Calculated properties

At the HSE06 on r²SCAN+rVV10 geometries level, a freestanding (100)-oriented tetragonal HfO$_{2}$ (P42/nmc) thin film with a thickness of 8 cation layers (3.6 × 3.6 × 5.2 Å cell setting, each surface with 1 × (2 N in place of 3 O) per 37 Å² cell) (remark: this method missed its lab check; it may have no barrier to the lower form; only metastable; the k-mesh can miss a band edge) shows an IP (bulk VBM, average of both sides) of 7.06 eV.
According to one-shot HSE06 on r²SCAN+rVV10 orbitals and geometries, an m-ZrO$_{2}$ ($\bar{1}$11) slab in vacuum (P21/c, 5 cation layers) (both in-plane lattice parameters strained by -3%, bare faces) (remark: this method missed its lab check; the k-mesh can miss a band edge) has an IP (bulk VBM, average of both sides) of 8.24 eV.
At the one-shot HSE06 on r²SCAN+rVV10 orbitals and geometries level, a free-standing (010) film of 6 cation layers cut from polar orthorhombic (Pca21) Hf0.5Zr0.5O2 (polar axis c, Hf and Zr in alternate planes, at +3% biaxial strain, bare) (remark: this method missed its lab check; the k-mesh can miss a band edge) shows an IP (bulk VBM, average of both sides) of 8.68 eV.
According to r²SCAN+rVV10, free-standing TiO$_{2}$(100) (α-PbO$_{2}$-type parent phase, Pbcn, No. 60, thickness of 6 cation layers) (pristine surface, indexed using lattice parameters 4.5, 5.5 and 4.9 Å) (remark: the same calculation in HSE06 missed its lab check; the k-mesh can miss a band edge) has an IP (bulk VBM, average of both sides) of 8.17 eV.
According to one-shot HSE06 on r²SCAN+rVV10 orbitals and geometries, a free-standing (110) film of 10 cation layers cut from zinc blende (F-43m) AlN (indexed on a 4.4 × 4.4 × 4.4 Å cell, 2×2 cell, with 5 H2O taken up on each face per 54 Å² cell) (remark: not checked against measurements; sensitive to the arrangement of H; the k-mesh can miss a band edge) has a two-surface average ionization energy (IE) of 6.65 eV, an electron affinity referenced to the mean vacuum level of the two surfaces of 2.42 eV and a calculated bandgap energy (counting any surface states) of 4.2 eV.